tetragonal Ag₂BaBr₈ in No. 97, +1% [110] uniaxial strain
functional: r²SCAN
remark: doubtful: it relaxed to a cell whose proportions differ from the given one's by over 8%
E(ε) − E(0): 0.219 meV atom⁻¹
tension-positive uniaxial stress: 0.206 GPa

cubic distrontium silicide in No. 225, -1.6% (001) biaxial strain
functional: r²SCAN
E(ε) − E(0): 4.944 meV atom⁻¹
⟨σ∥⟩ (tension positive): -1.300 GPa

HgTl2PbCl4 in C2/m, -3% biaxial strain in the (100) plane, other dimensions held
functional: GGA-PBEsol
E(ε) − E(0): 9.686 meV atom⁻¹
⟨σ∥⟩ (tension positive): -1.921 GPa

trigonal Al₄In₂P₃As₃ in No. 156, -2% (0001) biaxial strain
functional: PET-OMAD-S (machine-learned potential)
E(ε) − E(0): 8.547 meV atom⁻¹
⟨σ∥⟩ (tension positive): -3.026 GPa

tetragonal zirconium monotelluride (ZrTe) in No. 129, +2.4% (001) biaxial strain
functional: optB88-vdW
E(ε) − E(0): 17.12 meV atom⁻¹
⟨σ∥⟩ (tension positive): 4.195 GPa

CuPN2 in I-42d, +1.6% uniaxial strain along [001]
functional: PET-OMat-S (machine-learned potential)
E(ε) − E(0): 1.466 meV atom⁻¹
tension-positive uniaxial stress: 3.068 GPa

orthorhombic NbTaK₂O₆ in No. 44, -1% (010) biaxial strain
functional: r²SCAN
remark: doubtful: the cell's symmetry or starting geometry may have kept it from a lower structure
E(ε) − E(0): 2.883 meV atom⁻¹

tetragonal Rb₂SeCl₄IBr in No. 107, -1.2% (110) biaxial strain
functional: GGA-PBEsol
E(ε) − E(0): 0.666 meV atom⁻¹
⟨σ∥⟩ (tension positive): -0.302 GPa

rhombohedral silver aluminum disulfide (AgAlS₂) in No. 166, +2% (0001) biaxial strain
functional: PET-OMat-S (machine-learned potential)
E(ε) − E(0): 6.008 meV atom⁻¹
⟨σ∥⟩ (tension positive): 2.244 GPa

tetragonal AlZn₂MgCa in No. 119, -1.5% (001) biaxial strain
functional: PET-OMat-S (machine-learned potential)
E(ε) − E(0): 1.886 meV atom⁻¹
⟨σ∥⟩ (tension positive): -1.028 GPa

cubic FeVSb in No. 216, +0.5% [001] uniaxial strain
functional: GGA-PBEsol
E(ε) − E(0): 0.289 meV atom⁻¹
tension-positive uniaxial stress: 1.232 GPa

orthorhombic ZrKF₅ in No. 71, -1% (001) biaxial strain
functional: SG4
E(ε) − E(0): 1.947 meV atom⁻¹
⟨σ∥⟩ (tension positive): -1.058 GPa

D022 Pd₃Ta in No. 139, +1.2% [100] uniaxial strain
functional: PET-MAD-S 1.6 (machine-learned potential)
E(ε) − E(0): 0.965 meV atom⁻¹
tension-positive uniaxial stress: 1.654 GPa

CaSn2S3 in I4/mmm, +1% uniaxial strain along [100]
functional: r²SCAN
E(ε) − E(0): 0.498 meV atom⁻¹
tension-positive uniaxial stress: 0.770 GPa

IrSb in P63/mmc, +1.2% uniaxial strain along [1-100]
functional: MACE-MPA-0 (machine-learned potential)
E(ε) − E(0): 1.441 meV atom⁻¹
tension-positive uniaxial stress: 1.950 GPa

zinc-blende ZnS in No. 216, +1.6% (110) biaxial strain
functional: PET-MAD-S 1.6 (machine-learned potential)
E(ε) − E(0): 4.374 meV atom⁻¹
⟨σ∥⟩ (tension positive): 2.223 GPa

tetragonal InHg₂AgS₄ in No. 121, +2% [001] uniaxial strain
functional: r²SCAN+SOC
E(ε) − E(0): 0.748 meV atom⁻¹
tension-positive uniaxial stress: 0.491 GPa

rhombohedral Al₄PAs₃ in No. 160, -1% (0001) biaxial strain
functional: PET-OMAD-S (machine-learned potential)
E(ε) − E(0): 2.178 meV atom⁻¹
⟨σ∥⟩ (tension positive): -1.588 GPa

tetragonal In₃Ru in No. 136, +2.4% [110] uniaxial strain
functional: vdW-DF
E(ε) − E(0): 4.380 meV atom⁻¹
tension-positive uniaxial stress: 2.334 GPa

SeTe2 in P1, +0.5% biaxial strain in the (001) plane
functional: DFT-LDA
E(ε) − E(0): 0.518 meV atom⁻¹
⟨σ∥⟩ (tension positive): 0.559 GPa

hexagonal MoMgN₂ in No. 194, -1% [0001] uniaxial strain
functional: r²SCAN+SOC
E(ε) − E(0): 1.625 meV atom⁻¹
tension-positive uniaxial stress: -5.417 GPa

tetragonal HfAg₂LiNaS₄ in No. 111, +1% (001) biaxial strain
functional: PET-OMat-S (machine-learned potential)
E(ε) − E(0): 1.058 meV atom⁻¹
⟨σ∥⟩ (tension positive): 0.655 GPa

AgInGa4S4Se4 in P-42m, +0.75% shear strain between [110] and [001]
functional: r²SCAN+D4
E(ε) − E(0): 0.078 meV atom⁻¹
shearing stress (τ): 0.141 GPa

Cu2SnS3 in Imm2, +2% biaxial strain in the (001) plane, other dimensions held
functional: MACE-MPA-0 (machine-learned potential)
E(ε) − E(0): 6.433 meV atom⁻¹
⟨σ∥⟩ (tension positive): 2.403 GPa

Ga2TeSe in R3m, +1.5% biaxial strain in the (0001) plane
functional: SevenNet-l3i5+D3(BJ) (machine-learned potential)
E(ε) − E(0): 2.921 meV atom⁻¹
⟨σ∥⟩ (tension positive): 1.124 GPa

wurtz-stannite CdAg₂SiS₄, +1.2% (010) biaxial strain
functional: GGA-PBEsol
E(ε) − E(0): 1.550 meV atom⁻¹
⟨σ∥⟩ (tension positive): 0.972 GPa

L12 Rh₃Ta, +2.4% [001] uniaxial strain
functional: PET-OMAD-S (machine-learned potential)
E(ε) − E(0): 7.243 meV atom⁻¹
tension-positive uniaxial stress: 6.878 GPa

antiperovskite InTi₃N, +2% (001) biaxial strain
functional: PET-OMat-S (machine-learned potential)
E(ε) − E(0): 4.810 meV atom⁻¹
⟨σ∥⟩ (tension positive): 2.644 GPa

rhombohedral K₅H₄F in No. 166, shear strain of +1.2% between the [0001] and [112̄0] directions
functional: r²SCAN+D3(BJ)
E(ε) − E(0): 0.143 meV atom⁻¹
shearing stress (τ): 0.182 GPa

wurtzite CdS in P63mc, +2% uniaxial strain along [0001]
functional: GGA-PBEsol
E(ε) − E(0): 2.051 meV atom⁻¹
tension-positive uniaxial stress: 1.366 GPa

orthorhombic hafnium zirconate (HfZrO₄) in No. 65, +0.5% (100) biaxial strain
functional: GGA-PBEsol
E(ε) − E(0): 0.985 meV atom⁻¹
⟨σ∥⟩ (tension positive): 2.755 GPa

trigonal Al₂AsSb in No. 156, -1% (0001) biaxial strain
functional: GGA-PBEsol
E(ε) − E(0): 2.235 meV atom⁻¹
⟨σ∥⟩ (tension positive): -1.384 GPa